heavily doped SiGe (F-43m) with 3.7% substitution of Si by Bi ([Bi] = 8.7×10²⁰ cm⁻³), ordered alloy, periodic array of neutral dopants, at the undoped r2SCAN lattice, no spin-orbit coupling | r²SCAN (remark: the same calculation in HSE06 missed its lab check) | optical effective mass of the electrons 0.391 m_e | unscreened plasma energy 1.75 eV
heavily nitrogen-doped 3C-SiC (F-43m, doping concentration 3.0×10²¹ cm⁻³, 6.25% C-site substitution), periodic array of neutral dopants, at the undoped r2SCAN lattice, no spin-orbit coupling | HSE06 on r2SCAN geometries (remark: this method missed its lab check) | optical effective mass of the electrons 0.388 m_e | unscreened plasma energy 3.28 eV